First-principles data

According to transition-state theory on optB88-vdW//r2SCAN+rVV10, the reaction O-H* + Ru(EtCp)2 → O-Ru(EtCp)* + EtCpH (Ru(EtCp)2 = bis(ethylcyclopentadienyl)ruthenium) at a full inhibitor layer of (dimethylamino)trimethylsilane (bound by SiMe3(NMe2) + H* → SiC3H9* + C2H7N; 3.1 per nm²) on monoclinic HfO$_2$($\bar{1}$11) hydroxylated to 2.3 OH/nm² at terminal sites and 2.3 OH/nm² at bridging sites (1.31 nm² supercell, gas pressure 10 Pa) (remark: not checked against measurements; crowded by its periodic images; from a constrained structure, not a true saddle; with estimated vibrations) has a lg(k/s⁻¹) for the reaction starting from the adsorbed state, 250 °C of -45.8.